[r2SCAN on HSE06 geometries] polar orthorhombic HfO2 in Pca2_1, N_{O}-Ti_{Hf} pair, charge 0, spin 1/2, on the O site with 3 Hf at a mean 2.10 Å, about C1 symmetry, nucleus: O with 3 Hf at 2.04 to 2.15 Å, 2.86 Å from the atom with the most spin (remark: this charge is never the stable one; the electron may be partly the host's own): eQV_zz/h at the ¹⁷O nucleus = 1.90 MHz, spin density integrated over the atom's Voronoi cell = 0.018 electrons
[r2SCAN on HSE06 geometries] monoclinic ZrO2 in P2_1/c, Mg_{Zr}-Y_{Zr} pair, charge 0, spin 1/2, about C1 symmetry, nucleus: O with 3 Zr at 2.07 to 2.14 Å, 2.6 Å from the atom with the most spin: eQV_zz/h at the ¹⁷O nucleus = -0.85 MHz, spin density integrated over the atom's Voronoi cell = 0.051 electrons
[DD-PBE0 on HSE06 geometries] alpha-Al2O3 in R-3c, Hf_{Al}-Hf_{Al} pair, charge +1, spin 1/2, about D3 symmetry, nucleus: O with 3 Al at 1.85 to 2.00 Å and 1 Hf at 2.01 Å, 2.01 Å from the atom with the most spin, mean of 6 alike (remark: the sign means little, as η is near 1): eQV_zz/h at the ¹⁷O nucleus = 2.36 MHz
[HSE06] hafnon (HfSiO4), La_{Hf}-Ti_{Hf} pair, charge +1, spin 1, about C1 symmetry, nucleus: O with 1 Si at 1.66 Å and 2 Hf at 2.20 to 2.29 Å, 8.21 Å from the atom with the most spin (remark: the sign means little, as η is near 1): eQV_zz/h at the ¹⁷O nucleus = 4.31 MHz, asymmetry parameter η = 0.94